Task: estimate the HSE06 + spin-orbit coupling result for valence-band holes in CaMg3O4 (space group Pmmm, #47).
Answer: highest power factor over relaxation time (300 K) 12 ×10¹⁰ W/(m K² s), highest power factor over relaxation time (600 K) 36 ×10¹⁰ W/(m K² s) and highest power factor over relaxation time (900 K) 57 ×10¹⁰ W/(m K² s)